an O vacancy near the interface of SiO2 on Si(001), 0.0 Å into the Si from interface 1, total charge 0, reaction: Si-Si + H2 → Si-H + H-Si; r²SCAN + harmonic transition-state theory (remark: one path at one site in one model; the reactants have a lower arrangement; only H's modes are counted; no tunnelling; not checked against measurements); forward-rate isotope ratio, H over D, at T = 125 °C: 2.7; forward-rate isotope ratio, H over D, at T = 400 °C: 2.1